Simulation summary

At the r²SCAN level, In substituting for Si in NiSi2 (Fm-3m) (1 in 16) shows a density of states within about 0.4 eV of the Fermi level of 0.246 states/eV per atom.
According to r²SCAN, Si$_\text{Mg}^{0}$ in monoclinic MgB$_2$Si$_2$ (P2$_1$/c, #14) (30-atom supercell) has a density of states within about 0.4 eV of the Fermi level of 0.258 states/eV per atom.